crystal & space group & system & functional & result \\
\hline
monoclinic Li2Ta7C6N2 & No. 12 & - & r2SCAN & density 11.82 g/cm³; energy above competing phases 88 meV/atom; cohesive energy 7.41 eV/atom; states at Fermi level 0.30 per eV per atom \\
VAs2 & I4/mcm & (211) surface & r2SCAN & surface energy 1.00 J/m2 \\
rhombohedral ScGe2Te4 & No. 166 & spin-unpolarized & r2SCAN+rVV10 & volume 28.6 Å³/atom \\
monoclinic Ni2Cu4Sn5 & No. 15 & - & r2SCAN & formation energy -0.08 eV/atom \\